Simulation summary

r²SCAN+D3(BJ) run on Ta3Te2 (I4/mmm, #139), 2D sheet, 1 layer (remark: doubtful) finished: work function = 3.70 eV
HISS run on AgCuHgSiSe4 (I-4, #82), Bi_Hg defect, 1 in 4 finished: theoretical width of the largest electronic gap close to EF = 0.544 eV, theoretical HOMO-LUMO gap = 0.000 eV
r²SCAN+D3(BJ) run on Cs2PdAuO4 (010) (Amm2, #38), 7.8 Å film finished: theoretical energy gap = 0.00 eV
PBEsol run on Ni3Si (Pm-3m), (311) surface, 5.2 Å film finished: work function = 4.73 eV
optB88-vdW run on InBSb2 (P3m1) finished: density of electronic states g(E) within roughly 0.4 eV on either side of the Fermi level = 0.261 states/eV per atom
HSE06 run on Li4OBr2 (100) (I4/mmm, #139), 5.8 Å film finished: theoretical energy gap = 4.80 eV
EAM (force field) run on TaMo5Pt10 (Immm) finished: compression modulus = 191 GPa
r²SCAN+SOC run on Ca3Pd2Ag (P4/mmm), (110) surface, 10.0 Å film finished: density of electronic states g(E) within roughly 0.2 eV on either side of the Fermi level = 0.298 states/eV per atom
r2SCAN run on Ba5CaAs6 (Amm2, #38) finished: mass per unit volume = 4.698 g/cc, average nearest-neighbor distance = 2.895 Å, length of lattice vector a = 6.517 Å, unit-cell parameter b = 14.97 Å, lattice parameter c = 8.521 Å, mean Ca–neighbor distance (6 nearest neighbors) = 3.141 Å
HSE06 run on SnHfGe2O7 (C2, #5), Ga_Ge defect, 16.7% Ga finished: theoretical width of the largest electronic gap close to EF = 1.864 eV, theoretical HOMO-LUMO gap = 1.296 eV, M_tot per cell = 1 Bohr magnetons, max. atomic spin moment ms = 0.230 Bohr magnetons
PET-OMat-S (machine-learned potential) run on Zr2Ti3Ni2 (110) (C2/m, #12), 14.3 Å film finished: specific surface energy = 1.98 J/m2
HISS run on SrHI (P4/nmm, #129), 2D sheet, 1 layer finished: ionization energy = 7.59 eV
HLE17 run on TiRuP (P-62m, #189) finished: theoretical energy gap = 0.00 eV; vs expt.: band gap 0 eV (C22 (Fe2P type), a metal, no gap)
r2SCAN run on TaWMo2 (110) (P4/mmm, #123), 6.7 Å film finished: work function = 4.75 eV
PET-OMat-S (machine-learned potential) run on ordered UMo0.5W0.5B4 (Amm2, #38) finished: volume = 10.4 Å³/atom
HSE06 run on Ag2In (001) (Pnma, #62), 13.2 Å film finished: density of electronic states g(E) within roughly 0.2 eV on either side of the Fermi level = 0.331 states/eV per atom
r²SCAN+D3(BJ) run on Ti2PSe2 (R-3m, #166), 2D sheet, 3 layers finished: average nearest-neighbor distance = 2.501 Å, vertical distance between the top and bottom atoms = 23.83 Å, average layer spacing d_avg = 8.940 Å
PBEsol run on ordered Sn0.75Si0.75Ge0.5C (Cm, #8) finished: density of electronic states g(E) within roughly 0.4 eV on either side of the Fermi level = 0.184 states/eV per atom
r2SCAN run on Ag2HgI4 (I-42m), (101) surface, 22.6 Å film finished: ionization energy = 6.14 eV
PBEsol+DMFT run on wurtzite CdS (P63mc), Ti substituting for Cd, 12.5% Ti finished: largest long-lived d-shell local moment in the paramagnetic state = 1.920 Bohr magnetons, highest instantaneous on-site magnetic moment of the d electrons = 2.102 Bohr magnetons
SOGGA run on TiFeIrIn (F-43m, #216), Pt_Ir defect, 1 in 8 finished: density of electronic states g(E) within roughly 0.4 eV on either side of the Fermi level = 0.461 states/eV per atom, M_tot per cell = 0.089 Bohr magnetons, max. atomic spin moment ms = 0.956 Bohr magnetons
BEEF-vdW run on RuPdGa2 (Fm-3m), (110) surface, 4.3 Å film finished: work function = 4.77 eV
r2SCAN run on CdInGaGeN4 (I-4) finished: effective mass of electrons = 0.11 mₑ
MACE-MPA-0 (machine-learned potential) run on La4Fe3CoSn4N4 (I-42m) finished: shear sound speed (polycrystalline) = 1.817 km/s, Debye temperature derived from elastic moduli = 232.9 K
r²SCAN+rVV10 run on Ti4Ni2P3 (010) (Amm2, #38), 21.4 Å film finished: density of electronic states g(E) within roughly 0.2 eV on either side of the Fermi level = 0.554 states/eV per atom
HISS run on Fe4Pt5Ni4 (P-1, #2), neutral Fe_Pt defect (next to 4 Fe and 8 Pt), 26-atom cell (remark: doubtful: the cells may be in different spin or electronic states, so their differences needn't come from the stated change) finished: density of electronic states g(E) within roughly 0.4 eV on either side of the Fermi level = 0.254 states/eV per atom, electron spin polarization in an energy window around EF = -12.94 %, M_tot per cell = 41.41 Bohr magnetons, max. atomic spin moment ms = 3.650 Bohr magnetons
r²SCAN+SOC run on Ca2AgZn5 (P21/m), neutral Zn vacancy (8-fold site), 32-atom cell, from the pure elements finished: ΔEf = 1.10 eV
optB86b-vdW run on 1T-PtSe2, neutral N_i defect, 27-atom cell, Se-rich (remark: doubtful: it includes the strain energy of another functional's geometry) finished: ΔEf = 2.86 eV
PBEsol run on RuFeAl2 (Fm-3m, #225), Si_Al defect, 1 in 16 finished: ΔE_sub = -0.66 eV
PBEsol+DMFT run on L12 TiPd3, Ni_Ti defect, 1 in 8 finished: largest long-lived d-shell local moment in the paramagnetic state = 0.927 Bohr magnetons, highest instantaneous on-site magnetic moment of the d electrons = 1.597 Bohr magnetons
HSE06 run on CaNiAl (Pbcm) finished: density of electronic states g(E) within roughly 0.4 eV on either side of the Fermi level = 0.380 states/eV per atom
LDA run on SnSi15 (P3m1) finished: density of electronic states g(E) within roughly 0.4 eV on either side of the Fermi level = 0.079 states/eV per atom